DFT results

According to HSE06, a Si vacancy near the interface of HfO2/SiO2 on Si(001) (3.0 Å into the Si from interface 1, the upper (001) face of Si against SiO2, at a site bonded to 4 Si) (remark: one site in one model; a nearby site is lower; a lower state of another sort isn't counted; not converged with the cell's size; this method missed its lab check) has a vertical transition level relative to the Si valence band maximum, q = +1 → 0 of 0.34 eV, a lattice relaxation energy following the vertical +1 → 0 transition of 0.23 eV and a ΔQ = (Σ mi ΔR_i²)^½ between charge states +1 and 0 of 8.4 amu^½ Å. According to HSE06, N_Si in the vicinity of the SiO2/Si(001) interface (d = 1.5 Å into Si from interface 2, site coordinated by 2 O and 2 Si atoms) (remark: one site in one model; one charge is only metastable; a nearby site is lower; a lower state of another sort isn't counted; this method missed its lab check) has a vertical transition level relative to the Si valence band maximum, q = -3 → -2 of 1.14 eV, a lattice relaxation energy following the vertical -3 → -2 transition of 0.31 eV and a ΔQ = (Σ mi ΔR_i²)^½ between charge states -2 and -3 of 3.2 amu^½ Å. According to HSE06, V_O near an interface of ZrO2/SiO2/Si(001) (0.8 Å into amorphous SiO2 from interface 3 (second SiO2/ZrO2 interface), site bonded to 1 Si and 2 Zr) (remark: one site in one model; a metastable level; not converged with the cell's size; this method missed its lab check) has a vertical transition level relative to the Si valence band maximum, q = +2 → +1 of 1.62 eV, a lattice relaxation energy following the vertical +2 → +1 transition of 1.20 eV and a ΔQ = (Σ mi ΔR_i²)^½ between charge states +2 and +1 of 4.3 amu^½ Å. At the HSE06 level, H_i close to the Si(111)–Si3N4 boundary (5.8 Å into Si, measured from interface 1, 2 Si bonds (q = +1), 1 Si bonds (q = -1)) (remark: one site in one model; a metastable level; this method missed its lab check; includes rebonding) shows a vertical transition level relative to the Si valence band maximum, q = -1 → 0 of 0.32 eV, a lattice relaxation energy following the vertical -1 → 0 transition of 0.45 eV and a ΔQ = (Σ mi ΔR_i²)^½ between charge states 0 and -1 of 5.1 amu^½ Å.